Simulation summary

We ran r2SCAN+rVV10 on a surface Mo atom (bonded to 10 Mo, and to C and Mo of the adsorbate; level with the adsorbate-free surface's top heavy atom) beside the adsorbed product of the step Mo(CO)6 → Mo(CO)5* + CO* on bare Mo(110) slab (adsorbed at an areal density of 0.89/nm²) (remark: the product may have lower forms) and found that its minimum Mo–Mo bond length is 2.61 Å, its longest Mo–Mo bond is 3.41 Å, its substrate–adsorbate bond distance d(Mo–C) is 2.25 Å and its Mo–Mo(adsorbate) bond length is 2.73 Å.
When a Mo atom (bonded to 2 O and 2 Cl, and to O of the surface) of intact adsorbed MoO2Cl2 on Ir(111), with a quarter layer of O in fcc hollows (2×2) (coverage 0.98 per nm²) is calculated with r2SCAN ΔSCF on r2SCAN+rVV10 geometries (remark: its lab check passed, but had no case like this; its calibration, in a metal, may not carry over; a bond of the surface opens; less sure for a transition metal in a compound), the Mo 3d5/2 core-electron binding energy (CEBE) from E<sub>F</sub> on a scale anchored to one measured line is 230.22 eV.
When the gas-phase reaction Ru(Me-amd)3 + H2O → Ru(OH)(Me-amd)2 + HMe-amd (Me-amd: N,N'-dimethylacetamidinato) is calculated with r2SCAN-D4//PBE0-D3(BJ) (remark: not checked against measurements; the saddle lies below the separated products; the barrier from the reactants' complex may be much higher), the Δ‡H (one step, 298 K, from separated reactants) is 15.2 kJ mol⁻¹.
When the reaction Al(Me-amd)(C2H5)* → Al(C2H5)* + Me-amd* on Al/Co-terminated CoAl(110) (Me-amd: N,N'-dimethylacetamidinate) is calculated with RPBE//rev-vdW-DF2 (remark: this method puts whole depositions too far uphill), the reaction energy for separately adsorbed reactants and products is -0.29 eV.
We ran transition-state theory on HSE06-D3(BJ)//r2SCAN+rVV10 on the reaction [C5H13O2Si]* + Mo(CO)6 → [C5H13O2Si]Mo(CO)5* + CO at a full inhibitor layer of trimethoxy(propyl)silane (bound by Si(nPr)(OMe)3 + H* → SiC5H13O2* + CH4O; 2.8 per nm²) on a-SiO<sub>2</sub> with a surface OH coverage of 4.1 per nm² (A = 1.45 nm², P = 10 Pa) (remark: not checked against measurements; one patch of a glass that a learned potential made; the slab has a lower form; with estimated vibrations) and found that its log10 of the site-normalized net reaction rate in s⁻¹ at 150 °C, with competing channels neglected is -15.2, its log10 of the site-normalized net reaction rate in s⁻¹ at 250 °C, with competing channels neglected is -12.3 and its log10 of the site-normalized net reaction rate in s⁻¹ at 350 °C, with competing channels neglected is -10.4.
We ran r2SCAN on a vacancy of N next to interstitial H in wurtzite AlN (space group P63mc) (charge 0, Cs symmetry, atom: the defect's H, with 2 Al as neighbours) and found that its Einstein wavenumber ν̃_E in the stiffest direction with the remaining atoms held fixed is 2194 cm-1, its middle principal Einstein frequency of the atom with the rest of the lattice held fixed is 1090 cm-1 and its ν̃_E (softest axis, all other atoms fixed) is 1005 cm-1.
We ran rev-vdW-DF2 on SiCl<sub>3</sub>OH surface species on a Mo<sub>5</sub>Si<sub>3</sub>(110) slab with silicon termination and found that its O-H bond length of the adsorbed species is 0.99 Å, its O-Si bond length of the adsorbed species is 1.62 Å and its longest Si-Cl bond length in the adsorbate is 2.05 Å.
We ran RPBE//rev-vdW-DF2 on the reaction Si2H6* → SiH3SiH2* + H* on Ni/Si-terminated NiSi(111) (remark: no saddle was found on the path; the top lies below the separated reactants or products) and found that its highest energy on the proposed pathway, relative to the vapor-phase reactant is 0.28 eV.
When a Zn atom (neighbours O at 1.91, 2.00 and 2.03 Å; nearest metal Zn at 2.79 Å; 2.1 Å from the defect) at an O vacancy (charge +1; the missing O was bonded to 4 Zn; nearest metals Zn at 1.8 Å, Zn at 2.1 Å, Zn at 2.3 Å, Zn at 2.6 Å and Zn at 3.6 Å) in amorphous In-Zn-O with In:Zn = 1:5 is calculated with LAK on r2SCAN geometries (remark: a learned potential made the glass; it may ionize in a larger cell; this form is never the stable one in HSE06), the s contribution to the local spin moment in the PAW sphere is 0.004 electrons, the l = 1 projected spin population in the atom's PAW augmentation sphere is 0.012 electrons and the on-site d spin population (PAW sphere) is 0.018 electrons.
When a C atom (in C7H13N2Zr; bonded to 3 H and N; one of 2 alike) of the adsorbed product of the step N-Zr(C5H5)(NMe2)2* + NH3 → N-Zr(C5H5)(NH2)(NMe2)* + HNMe2 (earlier: ZrCp(NMe2)3 binds at N-H and loses NMe2 as HNMe2) on β-Si3N4(0001) with 6.0 NH2 and 6.0 NH per nm² (coverage 0.67 per nm²) is calculated with PBEsol ΔSCF on r2SCAN+rVV10 geometries (remark: its lab check passed, but had no case like this; the product may have lower forms), the BE(C 1s) relative to E<sub>vac</sub> of the surface prior to adsorption (single-line experimental calibration) is 289.68 eV.
When gaseous Mg(NMe2)⁻ (singlet, anion of: (dimethylamido)magnesium) is calculated with ωB97X-D3(BJ), the stockholder (Hirshfeld) charge on Mg is -0.39 e and the Hirshfeld group charge q(NMe₂) is -0.61 e.
When the reaction BH3(g) → BH2* + H* (dissociative adsorption) at facing atoms of two dimer rows (bare Si and bare Si) on bare Si(001)-2×1 surface (2.36 nm² simulation cell) is calculated with r2SCAN+rVV10, the ΔZPE‡ (transition state minus adsorbed state) is -0.07 eV, the zero-point correction to E<sub>TS</sub>, with the separated reactants as the zero of energy is -0.01 eV and the ZPE shift of the initial-state adsorption energy (before reaction) is 0.06 eV.
When the V<sub>C</sub>-V<sub>C</sub> associate in 4H-silicon carbide (at the h site of C and the k site of C, spin moment 1 μB in charge state +3 and 0 μB in charge state +2) is calculated with HISS (remark: the pair isn't bound at some charges; this method missed its lab check), the (3+/2+) triple donor level above the valence band is 0.73 eV and the (3+/2+) triple donor level below the conduction band is 2.95 eV.
We ran HSE06 on Mn<sub>i</sub> migration in polar orthorhombic hafnium oxide (space group Pca2<sub>1</sub>) (path: the lowest for long-range travel along one line, charge +3) (remark: depends on the cell's size; the supercell may bias an open shell's anisotropy; not checked against measurements) and found that its lowest eigenvalue of the saddle-point elastic dipole tensor relative to the orientation-averaged ground state (positive for lattice expansion) is -12.8 eV, its middle eigenvalue of ΔP = P<sub>saddle</sub> − ⟨P<sub>ground</sub> state⟩, with ⟨ ⟩ the average over orientations (positive for lattice expansion) is 2.4 eV and its max. principal value of the migration dipole tensor, transition state minus orientational average of the ground state (> 0 for expansion) is 31.4 eV.
When the reaction Ir(CH<sub>2</sub>CHCH<sub>2</sub>)<sub>2</sub>(a) → Ir(CH<sub>2</sub>CHCH<sub>2</sub>)(CH<sub>2</sub>CHCH)(a) + H(a) on IrSi(011), Si termination, b < a < c axis convention is calculated with r2SCAN+rVV10//rev-vdW-DF2 (remark: this method puts whole depositions too far uphill), the reaction energy for separately adsorbed reactants and products is -0.22 eV.
When L1₁-ordered PtCu is calculated with PBEsol + Boltzmann transport with electron-phonon scattering (remark: the same calculation in r2SCAN missed its lab check), the a-axis phonon-limited resistivity at 295 K is 2.77 micro-ohm cm, the electron-phonon resistivity at 295 K along [001] is 4.46 micro-ohm cm, the resistivity due to phonon scattering at T = 295 K (1/σ<sub>avg</sub>, with σ averaged over directions) is 3.17 micro-ohm cm and the λ<sub>mfp</sub> at 295 K, from ρλ/ρ<sub>e</sub>-ph is 26.9 nm.